{"formula": "Zr3Se4Te2", "sg": "C2/m, monoclinic", "xc": "r²SCAN+D3(BJ)", "remark": "doubtful: the gap is so narrow that the bands may be crossed or inverted", "computed bandgap energy [eV]": 0.04}
{"formula": "Be2Zr", "sg": "P6/mmm", "case": "(11-20) surface, 9.5 Å film", "xc": "DFT-PBEsol", "WF [eV]": 4.00}
{"formula": "RhCoAl2", "sg": "Fm-3m, cubic", "case": "Rh_Co^{×}, 32-atom cell", "xc": "HSE12s", "remark": "doubtful", "density of states within about 0.4 eV of the Fermi energy [states/eV per atom]": 0.235}
{"formula": "ZrTiSnSe6", "sg": "P3m1, trigonal", "case": "Ga_Sn, 1 in 4", "xc": "DFT (LDA)", "computed highest occupied to lowest unoccupied eigenvalue gap [eV]": 0.000}
{"formula": "CsK2CdF5(100) surface", "sg": "Immm, orthorhombic", "case": "8.7 Å film", "xc": "DFT-HSE06", "electron affinity [eV]": 1.08}
{"formula": "TaTi2O6(001) surface", "sg": "P42/mnm, tetragonal", "case": "4.5 Å film", "xc": "BLYP", "remark": "doubtful: it includes the strain energy of another functional's geometry", "γ_surf [J m-2]": 1.35}
{"formula": "Ag2O3(110) surface", "sg": "Fdd2, orthorhombic", "case": "12.1 Å film", "xc": "DFT (LDA)", "IP [eV]": 6.60}
{"formula": "ZrPd6Au2(100) surface", "sg": "C2/m, monoclinic", "case": "16.8 Å film", "xc": "DFT-PBEsol", "density of states within about 0.2 eV of the Fermi energy [states/eV per atom]": 0.553}
{"formula": "Heusler HoCu2In", "xc": "OFR2", "density of states within about 0.2 eV of the Fermi energy [states/eV per atom]": 2.070, "average band velocity magnitude at EF [10⁵ m/s]": 1.475, "DOS spin polarization near EF [%]": -77.75, "largest single-site spin moment (m_max) [μB]": 3.527}
{"formula": "Ta4InSe4S4", "sg": "F-43m", "xc": "DFT-HSE06", "density of states within about 0.4 eV of the Fermi energy [states/eV per atom]": 0.521}
{"formula": "LuSi2NbO8", "sg": "I-4, tetragonal", "case": "V_Nb^{×}, 48-atom cell", "xc": "r²SCAN+rVV10", "net spin magnetic moment per cell [μB]": 5, "largest single-site spin moment (m_max) [μB]": 0.456}
{"formula": "ordered Ge0.8Sn0.1Si0.1", "sg": "Cm, monoclinic", "xc": "LAK", "remark": "doubtful: it includes the strain energy of another functional's geometry", "ΔH_mix relative to Ge4Si (C2/m) and Ge4Sn (C2/m) [meV/atom]": 13.48}
{"formula": "Mg7In2(11-20) surface", "sg": "P-31m, trigonal", "case": "8.3 Å film", "xc": "DFT-r2SCAN", "remark": "doubtful: the cells may differ in a second way, such as a distortion that only some of them made, so their differences needn't come from the stated change", "γ_surf [J m-2]": 0.64}
{"formula": "LaYIn6", "sg": "P-6m2, hexagonal", "xc": "DFT-HSE06", "density of states within about 0.4 eV of the Fermi energy [states/eV per atom]": 0.308}
{"formula": "HfNbSnS6", "sg": "P312", "case": "sheet, 1 layer", "xc": "r²SCAN+D3(BJ)", "cleavage energy Ecl [J m-2]": 0.34}
{"formula": "W4Mo2C3(010) surface", "sg": "Cm, monoclinic", "case": "9.0 Å film", "xc": "DFT-r2SCAN", "WF [eV]": 4.63}
{"formula": "Hf3Rh2NiInAl2", "sg": "Cm", "case": "neutral Rh vacancy, 27-atom cell", "xc": "r²SCAN+SOC", "density of states within about 0.4 eV of the Fermi energy [states/eV per atom]": 0.483}
{"formula": "TiVRuSn", "sg": "F-43m", "case": "(110) surface, 4.4 Å film", "xc": "PBEsol+SOC", "density of states within about 0.2 eV of the Fermi energy [states/eV per atom]": 0.890, "largest single-site spin moment (m_max) [μB]": 2.117, "largest orbital moment magnitude on any atom [μB]": 0.023}
{"formula": "ordered AlAs0.6Sb0.4(11-20) surface", "sg": "R3m, rhombohedral", "case": "4.1 Å film", "xc": "DFT-HSE06", "computed smallest valence-to-conduction band gap at the same k-point [eV]": 2.527}
{"formula": "rock-salt ScSe", "sg": "Fm-3m", "case": "B substituting for Se, 1 in 16", "xc": "DFT (LDA)", "remark": "doubtful: it includes the strain energy of another functional's geometry", "substitution energy E_sub [eV]": 1.79}
{"formula": "Cs2ScAgF6", "sg": "Fm-3m", "case": "(110) surface, 12.6 Å film", "xc": "DFT-HSE06", "γ_surf [J m-2]": 0.29}
{"formula": "NaRuPb2O6", "sg": "P21/c", "xc": "DFT-r2SCAN", "lattice parameter a [Å]": 5.556, "unit-cell edge length b [Å]": 5.783, "lattice constant c [Å]": 9.732, "calculated density [g cm⁻³]": 8.075, "⟨dNN⟩ [Å]": 2.037, "lattice parameter β (conventional cell) [deg]": 123.4}
{"formula": "Mg2AgAlSe4", "sg": "I-42m, tetragonal", "xc": "HSEsol", "computed smallest valence-to-conduction band gap at the same k-point [eV]": 2.794}
{"formula": "BaSrCdAs2(100) surface", "sg": "Cmc21, orthorhombic", "case": "6.7 Å film", "xc": "DFT-PBEsol", "IP [eV]": 3.68}
{"formula": "V4Ga3Si5", "sg": "P1, triclinic", "xc": "WC", "remark": "doubtful: it includes the strain energy of another functional's geometry", "ΔH_mix relative to VGa2 (Fddd) and VSi2 (Fddd) [meV/atom]": -5.467}
{"formula": "ordered Ga0.25Al0.75Sb", "sg": "P3m1, trigonal", "case": "Al_Sb^{×} (site 4 of 4), 32-atom cell", "xc": "DFT-r2SCAN", "average outward movement of the atoms coordinating the defect site [Å]": -0.057, "largest displacement of a host atom [Å]": 0.075}
{"formula": "ordered TaSi0.5Ge0.5", "sg": "Pmm2, orthorhombic", "case": "V_Si^{×}, 32-atom cell, from the pure elements", "xc": "MS-PBEl", "remark": "doubtful: it includes the strain energy of another functional's geometry", "ΔEf [eV]": 2.58}
{"formula": "CdI2-type TiTe2", "case": "Bi_Te, 1 in 18", "xc": "vdW-DF-cx", "density of states within about 0.4 eV of the Fermi energy [states/eV per atom]": 0.535}
{"formula": "FeCr2Se4(110) surface", "sg": "C2/m, monoclinic", "case": "13.6 Å film", "xc": "DFT-r2SCAN", "remark": "doubtful: it includes the strain energy of another functional's geometry", "γ_surf [J m-2]": 0.62}
{"formula": "W2Ru3Ir3", "sg": "Pm, monoclinic", "xc": "DFT-r2SCAN", "lattice parameter a [Å]": 5.463, "unit-cell edge length b [Å]": 4.370, "lattice constant c [Å]": 5.482}
{"formula": "Zr4RuRh", "sg": "P4/mmm, tetragonal", "case": "V_Rh^{×}, 24-atom cell, from the pure elements", "xc": "MS1", "remark": "doubtful: it includes the strain energy of another functional's geometry", "ΔEf [eV]": 2.33}
{"formula": "La4LuScO9", "sg": "Cm, monoclinic", "xc": "DFT-PBEsol", "lattice parameter a [Å]": 18.70, "unit-cell edge length b [Å]": 3.913, "lattice constant c [Å]": 6.419}